Crystal	Space group	Method	Result
ScCrC2	#194	DFT (r2SCAN)	theoretical band gap 0.00 eV
CuHg2AlS4	I-4	hybrid DFT (HSE06)	lattice thermal conductivity along a at 300 K by the Boltzmann equation in HSE06 1.36 W/(m K); lattice thermal conductivity along b at 300 K by the Boltzmann equation in HSE06 1.36 W/(m K); lattice thermal conductivity along c at 300 K by the Boltzmann equation in HSE06 1.32 W/(m K); free path beyond which half of the heat is carried at 300 K by the Boltzmann equation in HSE06 87.2 nm; mean lattice thermal conductivity with one isotope of each element at 300 K by the Boltzmann equation in HSE06 1.35 W/(m K); share of the heat-carrying phonons' scattering that is by four-phonon collisions at 300 K by the Boltzmann equation in HSE06 29.9 %